Computed values

DFT-r2SCAN gives a neutral vacant Pd site (next to 2 Ca, 8 Pd and 2 Y) in CaPd6Y [P4/mmm] (32-atom cell, from the pure elements) an E_form of 1.25 eV.

DFT-HSE06 predicts that the F2NiPd (11-20) surface [R-3m] (5.7 Å film) (remark: doubtful: it includes the strain energy of another functional's geometry) has an E_surf of 0.33 J/m².

DFT-PBEsol predicts that a substitutional Na impurity at the Ca site in CaCuGe2Pt [I-4m2] (1 in 5) has a density of states N(E) averaged over approximately EF ± 0.4 eV of 0.433 states/eV per atom.

B1WC gives a substitutional Ir impurity at the Nb site in N3NbSr2 [C2/c] (1 in 4) a calculated widest DOS gap near the Fermi level EF of 1.644 eV and a calculated HOMO-LUMO energy gap ΔEHL of 1.644 eV.

rev-vdW-DF2 predicts that N substituting for C (next to 6 Zr) in HfZr3C4 [R-3m] (1 in 16) has a density of states N(E) averaged over approximately EF ± 0.4 eV of 0.157 states/eV per atom.

rVV10 gives Pt3Se10Zr2 [C2/m] a min. optical phonon freq. at Γ (imag. as negative) of 22.71 cm-1.

WC gives a substitutional C impurity at the P site (next to 2 Pd and 2 Si) in P3PdSi2 [Imm2] (1 in 15) (remark: doubtful: it includes the strain energy of another functional's geometry) a substitution energy E_sub of 1.79 eV.

DFT-r2SCAN gives Zr5Ni3 [P-4m2] a density of states N(E) averaged over approximately EF ± 0.4 eV of 0.915 states/eV per atom.

MACE-MPA-0 (machine-learned potential) gives VPd2Ag [P4/mmm] an atomic volume of 15.6 Å3/atom.

rVV10 predicts that BiSb3Se4Te2 [Cm] (remark: without LO-TO splitting) has a highest Γ-point phonon frequency of 173 cm-1.

DFT-HSE06 gives the Au2BaCa (110) surface [P4/mmm] (10.6 Å film) a calculated energy gap of 0.00 eV.

DFT-r2SCAN predicts that CrCu8 [I4/mmm] has a calculated energy gap of 0.00 eV.

DFT-r2SCAN predicts that the Cd5S2Te3 (100) surface [Imm2] (4.4 Å film) has an electron affinity χ of 3.42 eV.

DFT-PBEsol gives a two-dimensional (2D) nanosheet of Hf3S4Se2 a valence band maximum below the vacuum level of 5.91 eV.

OFR2 predicts that C substituting for O in ilmenite CdSnO3 [R-3] (1 in 24) has a net μ_spin per cell of 1.999 Bohr magnetons and a maximum local spin moment of 0.757 Bohr magnetons.

MACE-MPA-0 (machine-learned potential) gives the (110) surface of YGe3 [Cmcm] (11.8 Å film) an E_surf of 1.06 J/m².

DFT-r2SCAN gives Li substituting for C in rhombohedral graphite (C) [R-3m] (1 in 50) a calculated widest DOS gap near the Fermi level EF of 0.202 eV and a calculated HOMO-LUMO energy gap ΔEHL of 0.202 eV. In experiments on undoped C (phase not stated), the band gap is 5.4 eV.

DFT-PBEsol gives a thin film exposing the (111) face of GaMg3 (about 12 Å thick, with Sn for the outermost Ga) a mean nearest-neighbour distance of 3.029 angstrom, a distance between the outermost atomic planes of 10.16 angstrom and a nearest-neighbour distance from a substitution site to the rest of the slab of 3.050 angstrom.

DFT-r2SCAN gives a two-dimensional (2D) nanosheet of I6Mg2Mn a lattice parameter a of 7.233 angstrom and a distance between the outermost atomic planes of 3.324 angstrom.

MACE-MPA-0 (machine-learned potential) gives Ag3Ni4Pd [Fmmm] an atomic volume of 14.1 Å3/atom.

PET-OMat-S+D3(BJ) (machine-learned potential) gives a substitutional Pb impurity at the Ga site (site 2 of 2) in AlAs2Ga3Sb2 [C2] (1 in 12) a substitution energy E_sub of 1.22 eV.

DFT-PBEsol gives a substitutional Ge impurity at the O site (5-fold site) in 6H-Ba4O9Ta2 [P6_3/m] (1 in 18) a calculated widest DOS gap near the Fermi level EF of 1.895 eV and a calculated HOMO-LUMO energy gap ΔEHL of 0.630 eV.

DFT-r2SCAN predicts that S substituting for Cl in LiAg3Cl4 [I-42m] (25% S) has a calculated widest DOS gap near the Fermi level EF of 2.252 eV and a calculated HOMO-LUMO energy gap ΔEHL of 0.000 eV.

TM gives a substitutional O impurity at the Se site in kawazulite (Bi2SeTe2) (1 in 7) (remark: doubtful: it includes the strain energy of another functional's geometry) a substitution energy E_sub of -0.35 eV.